We ran PET-OMat-S (machine-learned potential) on In2AlGaTe4 (space group P1) and found that its E_f is -0.34 eV per atom.

When Hf2ZrSe2Te4 (space group P3m1) is calculated with r2SCAN+D3(BJ), the lattice constant a is 3.907 Å, the lattice parameter c is 19.77 Å, the theoretical density is 7.095 g cm⁻³, the ⟨d_NN⟩ is 2.794 Å, the shortest Te–X distance (X in the first shell) is 2.868 Å and the longest Te bond length in the first coordination shell is 2.912 Å.

When Ca2ZnY (space group P4mm) is calculated with r²SCAN, the calculated energy gap is 0.00 eV.

When TiZr2Mo (space group Fm-3m) is calculated with OFR2, the V/N is 18.9 Å³ per atom.

We ran r²SCAN on Ge5C3 (space group R3m) (remark: without LO-TO splitting) and found that its maximum zone-center phonon frequency (no LO-TO splitting) is 736 cm^-1.

We ran r2SCAN+SOC on Zn2GeSiAs4 (space group I-42m) and found that its calculated energy gap is 0.00 eV.

When La3SbBiAs (space group C2/c) is calculated with r²SCAN, the lattice constant a is 7.956 Å, the b-axis lattice constant is 13.74 Å, the lattice parameter c is 7.904 Å, the theoretical density is 6.700 g cm⁻³, the ⟨d_NN⟩ is 3.179 Å and the interaxial angle β in the conventional cell is 109.3 °.

We ran HSE on Hf2InN (space group P6_3/mmc) and found that its wavenumber of the lowest-lying optical phonon at the Brillouin zone centre (negative if imaginary) is 51.29 cm^-1.

We ran MS-B86bl on ScAl3 (space group R-3m) and found that its near-Fermi-level density of states (DOS, window half-width ≈ 0.4 eV) is 0.349 states/eV per atom.

When CaRhGa (space group P4/nmm) is calculated with r²SCAN, the calculated energy gap is 0.00 eV.

When Rb2GeF2Cl4 (space group C2/m) is calculated with AM05 (remark: doubtful), the orientationally averaged effective hole mass (harmonic average) is 1.461 m_e.

We ran GGA-PBEsol on K2CdO2 (space group I4/mmm) (remark: without LO-TO splitting) and found that its maximum zone-center phonon frequency (no LO-TO splitting) is 629 cm^-1.